- ordered Al2.5In0.5GaNAs3 [No. 6]: PBE+D4 (remark: doubtful: it includes the strain energy of another functional's geometry) formation energy -0.38 eV/atom
- ZrTaIrZn [P4mm]: rSCAN (remark: doubtful: it includes the strain energy of another functional's geometry) formation energy -0.35 eV/atom
- ordered Ge1.5Sn1.5C [No. 160]: PBE formation energy 0.46 eV/atom
- Hf1 Se1 Te1, 2D sheet: PW91 formation energy -0.95 eV/atom